Simulation summary

crystal & space group & system & functional & remark & result \\
\hline
NaHTe & P4/nmm & - & SevenNet-l3i5+D3(BJ) (machine-learned potential) & - & energy of formation -0.3 eV/atom \\
KIn3As2Se2 & P-4m2 & - & GGA-PBEsol & - & volume 32 Å³/atom \\
hexagonal Ge$_{4}$MgSr & P6/mmm & - & GGA-PBEsol & - & bulk modulus 49 GPa \\
K2LaSbTe3S & Pm & - & PET-OMat-S+D3(BJ) (machine-learned potential) & - & lowest optical phonon at the zone centre (negative if imaginary) 38.81 cm⁻¹ \\
orthorhombic Ag$_{2}$Al$_{6}$CuNi & Amm2 & - & HSE & doubtful: it includes the strain energy of another functional's geometry & energy of formation -0.1 eV/atom \\
tetragonal CdIn$_{8}$ & I4/mmm & at 2 GPa & r²SCAN & - & volume 25 Å³/atom \\
Co3Pd5 & P4/mmm & - & r²SCAN & - & volume 14 Å³/atom \\
monoclinic Ag$_{2}$GeS$_{3}$SeSr & P2$_{1}$ & - & PET-MAD-S 1.6 (machine-learned potential) & - & volume 23 Å³/atom \\
trigonal IrMo$_{2}$O$_{6}$ & P$\bar{3}$m1 & at 7.5 GPa & LDA & not the ground state & net moment 0.4 μB/atom \\
AlSiSb & P3m1 & - & HSE & - & calculated band gap 0.6 eV \\
orthorhombic Hf$_{2}$O$_{5}$Ti & Cmc2$_{1}$ & at 8 GPa & r2SCAN+D3(BJ) & doubtful: the cells may differ in a second way, such as a distortion that only some of them made, so their differences needn't come from the stated change & net moment 0.2 μB/atom \\
A15 Cr$_{3}$Ir & - & - & LDA & - & density of states within about 0.2 eV of the Fermi level 1.432 states/eV per atom \\